Computed values

4H-CSi, Ge atom occupying a C lattice site (Ge(C)), 4H, hexagonal C site, charge state +1, 1 unpaired electron | HSE06 (partly with r2SCAN force constants) + T-matrix (remark: not checked against measurements; the defect's scattering is probably a little low; a weak resonance can come from the cell's size; leaves out scattering by the defect's spin or reorientation; rough, as its electronic state depends on the k-points; the force constants are rough) | ν_res for phonon scattering: 4.5 THz
C in Fd-3m, Br on C's site, charge +1 | PBEsol (partly with r2SCAN force constants) + T-matrix (remark: not checked against measurements; from a small supercell, whose images affect the defect strongly; the force constants are rough) | ν_res for phonon scattering: 6.9 THz
zinc-blende AsGa in F4̄3m, Al in an interstitial position (Alᵢ), charge state +3 | HSE06 (partly with r2SCAN force constants) + T-matrix (remark: not checked against measurements; the defect's scattering is probably a little low; a weak resonance can come from the cell's size) | ν_res for phonon scattering: 4.1 THz
magnesium oxide MgO in Fm3̄m, Gd atom occupying a Mg lattice site (Gd(Mg)), charge state +1 | PBEsol (partly with r2SCAN force constants) + T-matrix (remark: not checked against measurements; the defect's scattering is probably a little low; a weak resonance can come from the cell's size) | ν_res for phonon scattering: 3.7 THz
zinc-blende Ge₀.₅Si₀.₅, Sn atom occupying a Si lattice site (Sn(Si)), ordered approximant, zero net defect charge | HSE06 (partly with r2SCAN force constants) + T-matrix (remark: not checked against measurements; the real, disordered material conducts heat much less well) | ν_res for phonon scattering: 2.2 THz
zinc-blende InP, La atom occupying an In lattice site (La(In)), neutral charge state | HSE06 (partly with r2SCAN force constants) + T-matrix (remark: not checked against measurements; from a small supercell, whose images affect the defect strongly) | ν_res for phonon scattering: 1.3 THz
c-Si, substitutional N dopant (N(Si)), charge state -1, N relaxed off-center | r2SCAN + T-matrix (remark: not checked against measurements) | ν_res for phonon scattering: 2.9 THz
wurtzite AlN in P6₃mc, Br atom occupying a N lattice site (Br(N)), charge state +2 | r2SCAN + T-matrix (remark: not checked against measurements; the defect's scattering is probably a little low; a weak resonance can come from the cell's size) | ν_res for phonon scattering: 4.2 THz